Simulation summary

O₁₀P₂TaV [P4mm] by PBEsol+U => m_h* (harmonic average over directions) 1.787 mₑ
Rb3AsS4 [I-43m] by TASK => m_h* (harmonic average over directions) 2.286 mₑ
ClH₂La [R3̄m], sheet, 1 ML by rVV10 => m_h* (harmonic average over directions) 0.376 mₑ
YScCu2O4 [P-3m1] by PBEsol (remark: doubtful) => m_h* (harmonic average over directions) 1.832 mₑ
GeH₃K [P2₁/m] by r²SCAN+D3(BJ) => m_h* (harmonic average over directions) 1.123 mₑ
LaLu2AlO6 [Pmn21] by HISS (remark: doubtful) => m_h* (harmonic average over directions) 2.270 mₑ
BaGa₂O₇Sb₂ [R32] by r2SCAN => m_h* (harmonic average over directions) 1.349 mₑ
CdMgPb₂Se₆Sn₂ [C2] by r2SCAN => m_h* (harmonic average over directions) 0.240 mₑ, mixing enthalpy with respect to Imm2 PbSnCdSe₃ and Imm2 PbSnMgSe₃ -0.661 meV per atom